We ran DD-RSH-CAM on C on O's site in cubic Y2O3 (Ia-3) and found that its shortest C–Y separation, defect charge -1 is 2.31 Å, its distance of the C atom from the lattice site, charge -1 is 0.11 Å, its shortest C–Y separation, defect charge -2 is 2.23 Å and its distance of the C atom from the lattice site, charge -2 is 0.11 Å.